First-principles data

- Ca6ZrSe8 (space group #225), under 1 GPa: DFT-HSE06 volume per atom 27 Å^3/atom
- Li3RhO4 (space group Cmmm), -2% biaxial strain in the (010) plane: DFT-PBEsol volume per atom 8 Å^3/atom
- Mn4Fe2Si5Ge (space group #44): SevenNet-0 (machine-learned potential) volume per atom 14 Å^3/atom
- BaCaMg2In2 (space group #164): LAK volume per atom 33 Å^3/atom
- BeTe (space group F-43m): PET-OMAD-S (machine-learned potential) volume per atom 22 Å^3/atom
- L12 NiAu3: vdW-DF-C09 volume per atom 16 Å^3/atom
- NbVW2 (space group #123): LAK volume per atom 16 Å^3/atom
- Cs2AuAs (space group #63): PET-OMAD-S+D3(BJ) (machine-learned potential) (remark: doubtful: it relaxed to a cell whose proportions differ from the given one's by over 8%) volume per atom 32 Å^3/atom